* PdSb2O6 (P-31m, #162): DFT (r2SCAN) largest spin moment within a sphere 1.37 μB
* Sr3InGe3 (C2/m, #12): DFT (r2SCAN) field gradient Vzz (In) 3.98 ×10²¹ V/m², field gradient's asymmetry (In) 0.02, quadrupole coupling size (In) 74.4 MHz, highest NQR line (In) 12.4 MHz
* NbOIBrCl (C2): r2SCAN+rVV10 mean Bader charge (Nb) 2.41 e, mean Bader charge (O) -1.08 e, mean Bader charge (I) -0.29 e, mean Bader charge (Br) -0.43 e, mean Bader charge (Cl) -0.61 e
* ScRhIr6 (Fm-3m): DFT (r2SCAN) absorption of a small sphere in water (400 to 700 nm) 10 μm²/μm³, absorption of a small sphere in water (700 to 1350 nm) 2.1 μm²/μm³
* BaF3 (Pmmn, #59): DFT (r2SCAN) gap slope with pressure -15.4 meV/GPa, theoretical gap slope with log volume 0.89 eV, theoretical least direct gap slope with log volume 0.71 eV, log moment slope with log volume 0.10, hydrostatic bulk modulus 57.7 GPa
* Rb2LaZn3F12 (R-3m, #166): DFT (r2SCAN) site moments (Zn) 0.12 μB
* La8NiAl2 (C2/m, #12): DFT (r2SCAN) mean Bader charge (La) 0.62 e, mean Bader charge (Ni) -1.73 e, mean Bader charge (Al) -1.63 e
* MgVF6 (P-1, #2): r2SCAN+U elastic constant (C11) 56.9 GPa, elastic constant (C12) -22.4 GPa, elastic constant (C13) 19.6 GPa, elastic constant (C22) 58.3 GPa, elastic constant (C23) 20.7 GPa, elastic constant (C33) 95.9 GPa